When a substrate-free layer, 1.73 nm thick, parallel to the (010) plane of Si2Zr (Cmcm) (atomic layers: 11, termination: Si on Zr (both faces), unrelaxed first interlayer spacing: 2.14 Å, temperature: 300 K, current direction: [100]) is calculated with PBEsol + non-self-consistent spin-orbit coupling on rescaled r2SCAN geometries (remark: not checked against measurements), the ballistic conductance per width (Fermi level shifted by -0.2 eV) is 12.9 G₀/nm, the ballistic conductance per width (Fermi level shifted by -0.1 eV) is 12.2 G₀/nm, the ballistic conductance per width (Fermi level shifted by +0.1 eV) is 11.0 G₀/nm and the ballistic conductance per width (Fermi level shifted by +0.2 eV) is 11.1 G₀/nm.
We ran PBEsol on rescaled r2SCAN geometries on a substrate-free layer, 0.66 nm thick, parallel to the (112) plane of NbP (I4_1md) (thickness: 6 atomic layers, non-equivalent faces, top termination: Nb, top-side adsorbate: O (ordered, 3.4 atoms/nm²), T = 300 K, J ∥ [1-10]) (remark: not checked against measurements) and found that its ballistic conductance per width is 2.01 G₀/nm, its ballistic conductance per cross-sectional area is 0.239 ×10¹⁵ S/m², its ratio to the bulk's ballistic conductance per area is 3.32 and its ratio to the bulk's conductivity (at the same constant relaxation time) is 1.17.
We ran PBEsol on rescaled r2SCAN geometries on a substrate-free layer, 1.07 nm thick, parallel to the (001) plane of Si2Ti (Cmcm) (at 300 K, for charge transport in the [1-10] direction in a slab of 6 atomic planes) (remark: not checked against measurements) and found that its ballistic conductance per width (Fermi level shifted by -0.2 eV) is 5.62 G₀/nm, its ballistic conductance per width (Fermi level shifted by -0.1 eV) is 4.79 G₀/nm, its ballistic conductance per width (Fermi level shifted by +0.1 eV) is 3.25 G₀/nm and its ballistic conductance per width (Fermi level shifted by +0.2 eV) is 3.36 G₀/nm.
When a free-standing 0.85 nm thick (110) film of OsAl (Pm-3m) (4 atomic layers, 300 K, current along [1-10]) is calculated with RPBE on rescaled r2SCAN geometries (remark: not checked against measurements), the ballistic conductance per width (Fermi level shifted by -0.2 eV) is 10.7 G₀/nm, the ballistic conductance per width (Fermi level shifted by -0.1 eV) is 10.9 G₀/nm, the ballistic conductance per width (Fermi level shifted by +0.1 eV) is 10.5 G₀/nm and the ballistic conductance per width (Fermi level shifted by +0.2 eV) is 9.52 G₀/nm.
When a substrate-free layer, 3.66 nm thick, parallel to the (001) plane of Al3Zr (I4/mmm) (D0₂₃ structure, 25 atomic layers, Al-terminated on both faces with the cut 2.14 Å above the next Al/Zr layer, 300 K, current along [010]) is calculated with PBEsol + non-self-consistent spin-orbit coupling on rescaled r2SCAN geometries (remark: not checked against measurements), the ballistic conductance per width (Fermi level shifted by -0.2 eV) is 19.1 G₀/nm, the ballistic conductance per width (Fermi level shifted by -0.1 eV) is 20.0 G₀/nm, the ballistic conductance per width (Fermi level shifted by +0.1 eV) is 21.4 G₀/nm and the ballistic conductance per width (Fermi level shifted by +0.2 eV) is 23.3 G₀/nm.
We ran PBEsol on rescaled r2SCAN geometries on a free-standing 1.28 nm thick (0001) film of WC (P-6m2) (9 atomic layers, both faces W-terminated, with 6.8 O atoms/nm² adsorbed in an ordered layer on the top face, 300 K, current along [11-20]) (remark: not checked against measurements) and found that its ballistic conductance per width is 6.32 G₀/nm, its ballistic conductance per cross-sectional area is 0.385 ×10¹⁵ S/m², its ratio to the bulk's ballistic conductance per area is 1.27, its ratio to the bulk's conductivity (at the same constant relaxation time) is 1.26 and its ratio to the clean film's ballistic conductance (along the same crystal direction) is 0.903.
When a substrate-free layer, 0.66 nm thick, parallel to the (101) plane of Al3Ru2 (I4/mmm) (11 atomic layers, symmetric Al termination, as-cut d12 = 0.58 Å to the subsurface Al layer, T = 300 K, I ∥ [1-1-1]) is calculated with PBEsol on rescaled r2SCAN geometries (remark: not checked against measurements), the ballistic conductance per width is 3.35 G₀/nm, the ballistic conductance per cross-sectional area is 0.393 ×10¹⁵ S/m², the ratio to the bulk's ballistic conductance per area is 1.18 and the ratio to the bulk's conductivity (at the same constant relaxation time) is 1.06.
When a substrate-free layer, 0.78 nm thick, parallel to the (10-11) plane of Si2Ta (P6_222) (20 atomic layers, symmetric Si termination, as-cut d12 = 0.67 Å to the subsurface Si layer, T = 300 K, I ∥ [1-210]) is calculated with DFT-r2SCAN (remark: not checked against measurements), the ballistic conductance per width (Fermi level shifted by -0.2 eV) is 2.57 G₀/nm, the ballistic conductance per width (Fermi level shifted by -0.1 eV) is 2.50 G₀/nm, the ballistic conductance per width (Fermi level shifted by +0.1 eV) is 1.51 G₀/nm and the ballistic conductance per width (Fermi level shifted by +0.2 eV) is 1.96 G₀/nm.
When a substrate-free layer, 1.17 nm thick, parallel to the (001) plane of AsTa (I4_1md) (asymmetric slab of 8 atomic layers, ordered N adlayer (8.4 atoms/nm²) on the Ta-terminated top surface, 300 K, transport along the higher-conductivity in-plane <100> direction) is calculated with PBEsol + non-self-consistent spin-orbit coupling on rescaled r2SCAN geometries (remark: not checked against measurements), the ballistic conductance per width is 5.64 G₀/nm, the ballistic conductance per cross-sectional area is 0.375 ×10¹⁵ S/m², the ratio to the bulk's ballistic conductance per area is 11.4 and the ratio to the bulk's conductivity (at the same constant relaxation time) is 10.3.
When a substrate-free layer, 2.97 nm thick, parallel to the (111) plane of OsSi (Pm-3m) (35 atomic layers thick, Si-terminated top and bottom, current in the [1-21] direction at 300 K) is calculated with DFT-r2SCAN (remark: not checked against measurements), the ballistic conductance per width (Fermi level shifted by -0.2 eV) is 14.0 G₀/nm, the ballistic conductance per width (Fermi level shifted by -0.1 eV) is 13.5 G₀/nm, the ballistic conductance per width (Fermi level shifted by +0.1 eV) is 14.9 G₀/nm and the ballistic conductance per width (Fermi level shifted by +0.2 eV) is 13.3 G₀/nm.
When a substrate-free layer, 1.19 nm thick, parallel to the (0001) plane of Co (P6_3/mmc) (6 atomic planes, ordered array of 9.6 F adatoms per nm² on the upper surface, at 300 K, current flow in the [11-20] direction) is calculated with r2SCAN on rescaled PBEsol geometries (remark: not checked against measurements), the ballistic conductance per width (Fermi level shifted by -0.2 eV) is 12.9 G₀/nm, the ballistic conductance per width (Fermi level shifted by -0.1 eV) is 12.6 G₀/nm, the ballistic conductance per width (Fermi level shifted by +0.1 eV) is 13.3 G₀/nm and the ballistic conductance per width (Fermi level shifted by +0.2 eV) is 13.9 G₀/nm.
When a substrate-free layer, 0.32 nm thick, parallel to the (11-20) plane of Pd2Si (P-62m) (5 atomic layers thick, different top and bottom surfaces, top Pd-terminated and truncated 0.44 Å above the next Pd layer down, conduction along [1-100] at 300 K) is calculated with RPBE on rescaled r2SCAN geometries (remark: not checked against measurements), the ballistic conductance per width (Fermi level shifted by -0.1 eV) is 1.35 G₀/nm and the ballistic conductance per width (Fermi level shifted by +0.1 eV) is 2.05 G₀/nm.
When a substrate-free layer, 1.3 nm thick, parallel to the (0001) plane of NTa (P-6m2) (9-atomic-layer slab, Ta termination on both surfaces, ordered H overlayer adsorbed on the upper one at a coverage of 6.7 atoms/nm², 300 K, current ∥ [1-100]) is calculated with RPBE on rescaled r2SCAN geometries (remark: not checked against measurements; a slightly lower magnetic state may exist), the ballistic conductance per width (Fermi level shifted by -0.2 eV) is 6.84 G₀/nm, the ballistic conductance per width (Fermi level shifted by -0.1 eV) is 6.00 G₀/nm, the ballistic conductance per width (Fermi level shifted by +0.1 eV) is 4.56 G₀/nm and the ballistic conductance per width (Fermi level shifted by +0.2 eV) is 4.24 G₀/nm.
When a substrate-free layer, 3.02 nm thick, parallel to the (0001) plane of MoP (P-6m2) (19-atomic-layer slab, Mo termination on both surfaces, ordered H overlayer adsorbed on the upper one at a coverage of 5.5 atoms/nm², 300 K, current ∥ [1-100]) is calculated with PBEsol on rescaled r2SCAN geometries (remark: not checked against measurements), the ballistic conductance per width is 22.7 G₀/nm, the ballistic conductance per cross-sectional area is 0.585 ×10¹⁵ S/m², the ratio to the bulk's ballistic conductance per area is 0.944, the ratio to the bulk's conductivity (at the same constant relaxation time) is 0.633 and the ratio to the clean film's ballistic conductance (along the same crystal direction) is 0.932.
We ran RPBE on rescaled r2SCAN geometries on a substrate-free layer, 0.71 nm thick, parallel to the (111) plane of Au (Fm-3m) (3 atomic planes, ordered array of 6.8 O adatoms per nm² on the upper surface, at 300 K, current flow in the [1-21] direction) (remark: not checked against measurements; partly reconstructed from the ideal cut) and found that its ballistic conductance per width is 4.87 G₀/nm, its ballistic conductance per cross-sectional area is 0.519 ×10¹⁵ S/m², its ratio to the bulk's ballistic conductance per area is 0.621, its ratio to the bulk's conductivity (at the same constant relaxation time) is 0.474 and its ratio to the clean film's ballistic conductance (along the same crystal direction) is 0.598.
We ran RPBE on rescaled r2SCAN geometries on a substrate-free layer, 1.11 nm thick, parallel to the (110) plane of CTa (Fm-3m) (at 300 K, for charge transport in the [001] direction in a slab of 7 atomic planes) (remark: not checked against measurements) and found that its ballistic conductance per width is 10.2 G₀/nm, its ballistic conductance per cross-sectional area is 0.713 ×10¹⁵ S/m², its ratio to the bulk's ballistic conductance per area is 0.767 and its ratio to the bulk's conductivity (at the same constant relaxation time) is 0.465.